First-principles data

| Compound | System | Theory | Remark | ¹⁷O quadrupolar coupling constant C_Q [MHz] | η (EFG) |
|---|---|---|---|---|---|
| amorphous indium gallium oxide with an atomic In:Ga ratio of 1:2 | O atom (bonded to 3 In and 1 Ga; 3.72 Å from the defect) at an O vacancy holding one H (charge +1; as H on metal; the missing O was bonded to 3 Ga; nearest metals Ga at 1.9 Å, Ga at 2.3 Å, Ga at 2.7 Å, Ga at 2.9 Å and Ga at 2.9 Å) | r2SCAN meta-GGA | such values missed their lab check; a learned potential made the glass; the sign means little, as η is near 1 | 1.77 | 0.95 |
| a-In–Ga–Zn–O with cation ratio In:Ga:Zn = 2:3:1 | O atom (bonded to 1 In, 1 Ga and 1 Zn; to 2 In, 1 Ga and 1 Zn without the defect; 3.75 Å from the defect) at an O vacancy holding one H (charge +1; as H on metal; the missing O was bonded to 2 Ga and 1 Zn; nearest metals Ga at 1.7 Å, Ga at 1.7 Å, Zn at 2.6 Å, Ga at 3.5 Å and Zn at 3.5 Å) | r2SCAN meta-GGA | such values missed their lab check; a learned potential made the glass; includes a lasting rearrangement of the glass | 4.38 | 0.76 |